DFT results

HSE06 gives NbTi8 [I4/mmm, #139] (remark: doubtful: it includes the strain energy of another functional's geometry) a formation energy per atom of 0.10 eV/atom.

r²SCAN+D3(BJ) predicts that a 2D sheet of BNbSe [R-3m, #166] (2 monolayers) has an average nearest-neighbor distance of 2.295 Å, a vertical distance between the top and bottom atoms of 16.57 Å and a mean interlayer distance of 9.888 Å.

PBEsol predicts that AgAu3Sc2 [P4mm, #99] has a V/N of 17.9 A^3/atom.

GAM predicts that an In atom occupying an Ag lattice site (site 6 of 6) in Ag2Cu [P3m1, #156] (sublattice concentration 1/24) (remark: doubtful: it includes the strain energy of another functional's geometry) has a ΔE_sub of -0.27 eV.